crystal  symmetry  theory  result
Rh3Al4  R-3m  DFT-r2SCAN  4d orbital population per Rh atom (occupied states) 8.5; occupied Rh 4d band center relative to the Fermi level -2.88 eV; 3p orbital population per Al atom (occupied states) 2.0; occupied Al 3p band center relative to the Fermi level -3.75 eV
Cs6Au2HCl3  C2/m  r2SCAN+rVV10  3p orbital population per Cl atom (occupied states) 5.8; occupied Cl 3p band center relative to the valence band maximum -2.46 eV
Lu3O2F5  Pnma  DFT-r2SCAN  5d orbital population per Lu atom (occupied states) 1.1; occupied Lu 5d band center relative to the valence band maximum -3.34 eV; 4f orbital population per Lu atom (occupied states) 14; occupied Lu 4f band center relative to the valence band maximum -1.61 eV; 2p orbital population per O atom (occupied states) 4.9; occupied O 2p band center relative to the valence band maximum -1.42 eV
C10H9ClN4S  P-1  r2SCAN+rVV10  2p orbital population per C atom (occupied states) 2.7; occupied C 2p band center relative to the valence band maximum -5.49 eV; 1s orbital population per H atom (occupied states) 0.6; occupied H 1s band center relative to the valence band maximum -6.27 eV; 2p orbital population per N atom (occupied states) 3.1; occupied N 2p band center relative to the valence band maximum -5.37 eV
CsRb2MnH6  Fm-3m  DFT-r2SCAN  5p orbital population per Cs atom (occupied states) 5.9; occupied Cs 5p band center relative to the Fermi level -11.13 eV; 4p orbital population per Rb atom (occupied states) 6.0; occupied Rb 4p band center relative to the Fermi level -13.57 eV; 3d orbital population per Mn atom (occupied states) 5.7; occupied Mn 3d band center relative to the Fermi level -3.37 eV
intermetallic Ba8Sr2Au  C2/m, No. 12  DFT-r2SCAN  5p orbital population per Ba atom (occupied states) 6.0; occupied Ba 5p band center relative to the Fermi level -14.72 eV; 5d orbital population per Au atom (occupied states) 9.8; occupied Au 5d band center relative to the Fermi level -4.97 eV
CuSbTe2  Pna21, No. 33  r2SCAN+rVV10  5s orbital population per Te atom (occupied states) 1.8; occupied Te 5s band center relative to the valence band maximum -11.71 eV; 5p orbital population per Te atom (occupied states) 4.4; occupied Te 5p band center relative to the valence band maximum -3.26 eV
RbCsAs2S4  C2, No. 5  r2SCAN+rVV10  5p orbital population per Cs atom (occupied states) 6.0; occupied Cs 5p band center relative to the valence band maximum -7.72 eV; 4p orbital population per Rb atom (occupied states) 6.0; occupied Rb 4p band center relative to the valence band maximum -10.61 eV; 4s orbital population per As atom (occupied states) 1.8; occupied As 4s band center relative to the valence band maximum -10.07 eV
Hf2Fe12P7 (hafnium iron phosphide)  P-6, No. 174  DFT-r2SCAN  5d orbital population per Hf atom (occupied states) 3.2; occupied Hf 5d band center relative to the Fermi level -3.31 eV; 3d orbital population per Fe atom (occupied states) 6.9; occupied Fe 3d band center relative to the Fermi level -2.26 eV; 3p orbital population per P atom (occupied states) 3.7; occupied P 3p band center relative to the Fermi level -5.48 eV
intermetallic HfMnAu4  P4/mmm, No. 123  DFT-r2SCAN  5d orbital population per Hf atom (occupied states) 3.1; occupied Hf 5d band center relative to the Fermi level -3.46 eV; 3d orbital population per Mn atom (occupied states) 5.5; occupied Mn 3d band center relative to the Fermi level -3.37 eV; 5d orbital population per Au atom (occupied states) 9.6; occupied Au 5d band center relative to the Fermi level -5.15 eV
Ni9Zn2Sb (nickel zinc antimonide)  P4/mmm, No. 123  DFT-r2SCAN  3d orbital population per Ni atom (occupied states) 8.9; occupied Ni 3d band center relative to the Fermi level -1.86 eV; 3d orbital population per Zn atom (occupied states) 10; occupied Zn 3d band center relative to the Fermi level -7.18 eV; 5s orbital population per Sb atom (occupied states) 1.6; occupied Sb 5s band center relative to the Fermi level -10.85 eV
intermetallic Zr4PdAl  I422, No. 97  DFT-r2SCAN  4d orbital population per Zr atom (occupied states) 3.0; occupied Zr 4d band center relative to the Fermi level -1.30 eV; 4d orbital population per Pd atom (occupied states) 9.2; occupied Pd 4d band center relative to the Fermi level -4.03 eV; 3p orbital population per Al atom (occupied states) 2.5; occupied Al 3p band center relative to the Fermi level -2.18 eV
Y2NiSi3 (yttrium nickel silicide)  P6/mmm, No. 191  DFT-r2SCAN  4d orbital population per Y atom (occupied states) 2.2; occupied Y 4d band center relative to the Fermi level -2.62 eV; 3d orbital population per Ni atom (occupied states) 8.9; occupied Ni 3d band center relative to the Fermi level -2.22 eV; 3p orbital population per Si atom (occupied states) 3.0; occupied Si 3p band center relative to the Fermi level -3.55 eV
Al2P2Se6  R3, No. 146  r2SCAN+rVV10  3p orbital population per Al atom (occupied states) 1.8; 3p orbital population per P atom (occupied states) 2.9; 4p orbital population per Se atom (occupied states) 4.4; occupied Se 4p band center relative to the valence band maximum -3.56 eV
Zn2NpO2(PO4)2  C2/m  r2SCAN+U  3p orbital population per P atom (occupied states) 1.0; occupied P 3p band center relative to the valence band maximum -5.18 eV; 2p orbital population per O atom (occupied states) 4.9; occupied O 2p band center relative to the valence band maximum -2.98 eV
PbS2 (lead sulfide)  I4/mcm, No. 140  DFT-r2SCAN  6s orbital population per Pb atom (occupied states) 2.0; occupied Pb 6s band center relative to the valence band maximum -7.96 eV; 6p orbital population per Pb atom (occupied states) 1.5; 3p orbital population per S atom (occupied states) 4.4; occupied S 3p band center relative to the valence band maximum -3.80 eV
C16H11N5S2  P-1, No. 2  r2SCAN+rVV10  3p orbital population per S atom (occupied states) 3.7; occupied S 3p band center relative to the valence band maximum -3.78 eV
Ti2Pt2GaBi  I-42d  DFT-r2SCAN  3d orbital population per Ti atom (occupied states) 2.8; occupied Ti 3d band center relative to the valence band maximum -1.75 eV; 5d orbital population per Pt atom (occupied states) 8.9; occupied Pt 5d band center relative to the valence band maximum -3.98 eV; 4s orbital population per Ga atom (occupied states) 1.3; occupied Ga 4s band center relative to the valence band maximum -6.45 eV
intermetallic LiGd2Ru  Fm-3m, No. 225  DFT-r2SCAN  5d orbital population per Gd atom (occupied states) 2.2; occupied Gd 5d band center relative to the Fermi level -1.66 eV; 4f orbital population per Gd atom (occupied states) 7.0; occupied Gd 4f band center relative to the Fermi level -5.07 eV; 4d orbital population per Ru atom (occupied states) 7.5; occupied Ru 4d band center relative to the Fermi level -1.72 eV
MnKSbSe3  P21/m, No. 11  r2SCAN+rVV10  5p orbital population per Sb atom (occupied states) 2.4; 4p orbital population per Se atom (occupied states) 4.8; occupied Se 4p band center relative to the valence band maximum -2.23 eV
Pb2SBr2  Cmcm, No. 63  r2SCAN+rVV10  6s orbital population per Pb atom (occupied states) 2.0; occupied Pb 6s band center relative to the valence band maximum -6.98 eV; 6p orbital population per Pb atom (occupied states) 1.4; 3p orbital population per S atom (occupied states) 4.7; occupied S 3p band center relative to the valence band maximum -1.78 eV; 4p orbital population per Br atom (occupied states) 5.4
intermetallic Ca2CuIn8  P4/mmm, No. 123  DFT-r2SCAN  3d orbital population per Cu atom (occupied states) 9.7; occupied Cu 3d band center relative to the Fermi level -3.52 eV; 5s orbital population per In atom (occupied states) 1.3; occupied In 5s band center relative to the Fermi level -5.28 eV; 5p orbital population per In atom (occupied states) 2.1; occupied In 5p band center relative to the Fermi level -2.99 eV
Tm2Co12P7 (thulium cobalt phosphide)  P-6, No. 174  DFT-r2SCAN  5d orbital population per Tm atom (occupied states) 2.5; 3d orbital population per Co atom (occupied states) 7.9; occupied Co 3d band center relative to the Fermi level -2.27 eV; 3p orbital population per P atom (occupied states) 3.7; occupied P 3p band center relative to the Fermi level -5.54 eV
SrRh2Si9 (strontium rhodium silicide)  C2/c, No. 15  DFT-r2SCAN  4d orbital population per Rh atom (occupied states) 8.4; occupied Rh 4d band center relative to the valence band maximum -3.51 eV; 3p orbital population per Si atom (occupied states) 2.8; occupied Si 3p band center relative to the valence band maximum -3.99 eV
CaAg4Al4  I4/m  DFT-r2SCAN  4d orbital population per Ag atom (occupied states) 9.8; occupied Ag 4d band center relative to the Fermi level -5.94 eV; 3p orbital population per Al atom (occupied states) 2.6; occupied Al 3p band center relative to the Fermi level -3.58 eV
CaY3Zn4  P4/mmm  DFT-r2SCAN  4d orbital population per Y atom (occupied states) 2.6; occupied Y 4d band center relative to the Fermi level -1.72 eV; 3d orbital population per Zn atom (occupied states) 10; occupied Zn 3d band center relative to the Fermi level -7.21 eV
intermetallic Mo2NiPd6  Fmmm, No. 69  DFT-r2SCAN  4d orbital population per Mo atom (occupied states) 5.1; occupied Mo 4d band center relative to the Fermi level -2.79 eV; 3d orbital population per Ni atom (occupied states) 8.8; occupied Ni 3d band center relative to the Fermi level -1.76 eV; 4d orbital population per Pd atom (occupied states) 9.2; occupied Pd 4d band center relative to the Fermi level -3.26 eV
intermetallic Hf3CrPt12  P4/mmm, No. 123  DFT-r2SCAN  5d orbital population per Hf atom (occupied states) 2.9; occupied Hf 5d band center relative to the Fermi level -4.02 eV; 3d orbital population per Cr atom (occupied states) 4.9; occupied Cr 3d band center relative to the Fermi level -1.72 eV; 5d orbital population per Pt atom (occupied states) 8.9; occupied Pt 5d band center relative to the Fermi level -3.70 eV
La2Pt3CuAs4 (lanthanum platinum copper arsenide)  P-4m2, No. 115  DFT-r2SCAN  5d orbital population per La atom (occupied states) 2.1; occupied La 5d band center relative to the Fermi level -3.19 eV; 4f orbital population per La atom (occupied states) 0.2; occupied La 4f band center relative to the Fermi level -1.99 eV; 5d orbital population per Pt atom (occupied states) 8.8; occupied Pt 5d band center relative to the Fermi level -4.08 eV
Nb5Ru6Ge (niobium ruthenium germanide)  Immm, No. 71  DFT-r2SCAN  4p orbital population per Ge atom (occupied states) 2.8; occupied Ge 4p band center relative to the Fermi level -4.50 eV
TlAuPuSe3 (thallium gold plutonium selenide)  Cmcm, No. 63  r2SCAN+rVV10  6s orbital population per Tl atom (occupied states) 1.9; occupied Tl 6s band center relative to the valence band maximum -4.67 eV; 6p orbital population per Tl atom (occupied states) 0.9; 5d orbital population per Au atom (occupied states) 9.5; occupied Au 5d band center relative to the valence band maximum -4.01 eV; 6d orbital population per Pu atom (occupied states) 2.4
intermetallic Ta5Ga3  I4/mcm, No. 140  DFT-r2SCAN  5d orbital population per Ta atom (occupied states) 4.0; occupied Ta 5d band center relative to the Fermi level -1.98 eV; 4s orbital population per Ga atom (occupied states) 1.0; occupied Ga 4s band center relative to the Fermi level -7.22 eV; 4p orbital population per Ga atom (occupied states) 2.4; occupied Ga 4p band center relative to the Fermi level -3.05 eV